Simulation summary

compound & symmetry & method & phonon free energy F$_{ph}$(50 K) [meV atom⁻¹] & phonon free energy F$_{ph}$(100 K) [meV atom⁻¹] & phonon free energy F$_{ph}$(200 K) [meV atom⁻¹] & phonon free energy F$_{ph}$(298 K) [meV atom⁻¹] & phonon free energy F$_{ph}$(600 K) [meV atom⁻¹] & phonon free energy F$_{ph}$(1000 K) [meV atom⁻¹] \\
\hline
CoFe$_3$ & P4/mmm & DFT (r2SCAN) & 43 & 42 & 31 & 11 & -94 & -290 \\
ordered ZnTe$_{0.5}$S$_{0.5}$ & P$\bar{4}$m2 & DFT (r2SCAN) & 29 & 25 & 4 & -28 & -168 & -414 \\
Pd2Si & P-62m & DFT (r2SCAN) & 33 & 29 & 10 & -19 & -152 & -387 \\
Li$_3$AsO$_4$ & Pmn2$_1$ & DFT (r2SCAN) & 81 & 80 & 74 & 62 & -7 & -154 \\
trigonal K$_2$GeF$_6$ & - & DFT (r2SCAN) & 50 & 47 & 32 & 9 & -102 & -307 \\
garnet-type Fe$_2$Mn$_3$Ge$_3$O$_{12}$ & - & r2SCAN+U & 67 & 65 & 56 & 38 & -50 & -222 \\
calcium hexafluorosilicate & R-3 & DFT (r2SCAN) & 67 & 64 & 54 & 36 & -56 & -232 \\
Ca2MgFe(CO3)4 & P-1 & r2SCAN+U & 104 & 103 & 95 & 81 & 8 & -137 \\